First-principles data

HSE06 predicts that CaMg2N2O8 (space group P-3) (remark: doubtful) has a hole effective mass mh* harmonically averaged over directions of 3.601 mₑ.
PBEsol predicts that CaZnO2 (space group I41/amd) (remark: doubtful) has a hole effective mass mh* harmonically averaged over directions of 1.129 mₑ.
r2SCAN predicts that Cd3Hg2SeTe4 (space group I-4m2) has a hole effective mass mh* harmonically averaged over directions of 0.137 mₑ.
PBEsol predicts that Ag2MgGeS2Se2 (space group Fmm2) (remark: doubtful) has a hole effective mass mh* harmonically averaged over directions of 0.201 mₑ.
r2SCAN gives CaTl2Br4 (space group C2/m) a hole effective mass mh* harmonically averaged over directions of 1.165 mₑ.
r2SCAN+D3(BJ) predicts that MgGa2SnN4 (space group Pmm2) (remark: doubtful) has a hole effective mass mh* harmonically averaged over directions of 1.211 mₑ.
MVS gives Na3TeO4Cl (space group P-43m) (remark: doubtful) a hole effective mass mh* harmonically averaged over directions of 3.338 mₑ.
r2SCAN+rVV10 gives Ba2Cu2Cd2S5 (space group C2/m) a hole effective mass mh* harmonically averaged over directions of 0.737 mₑ.
optPBE-vdW gives Mg2ZrS2O2 (space group Cm) a hole effective mass mh* harmonically averaged over directions of 0.709 mₑ and a mixing enthalpy with respect to C2/m Mg2ZrO4 and C2/m Mg2ZrS4 of 76.86 meV/atom.
PBEsol predicts that Mg3BeP2N6 (space group P1) has a hole effective mass mh* harmonically averaged over directions of 1.255 mₑ, a modulus of rigidity (Hill average) of 97.14 GPa, a polycrystalline Young's modulus (Hill) of 245.2 GPa, an ω_max(Γ) of the simulation cell of 1051 1/cm, a mixing enthalpy with respect to Cmc21 Mg2PN3 and Cmc21 Be2PN3 of 38.54 meV/atom and a Poisson's ratio (Voigt–Reuss–Hill average) of 0.262.
PBEsol predicts that Cu2CdSiSTeSe2 (space group Cm) has a hole effective mass mh* harmonically averaged over directions of 0.179 mₑ, a modulus of rigidity (Hill average) of 25.81 GPa, a polycrystalline Young's modulus (Hill) of 68.85 GPa, an ω_max(Γ) of the simulation cell of 450.2 1/cm, a mixing enthalpy with respect to Cm Cu2CdSiSTe3 and Cm Cu2CdSiSSe3 of 5.213 meV/atom and a Poisson's ratio (Voigt–Reuss–Hill average) of 0.334.
r2SCAN predicts that InGaAlBAs4 (space group I-4) has a hole effective mass mh* harmonically averaged over directions of 0.168 mₑ.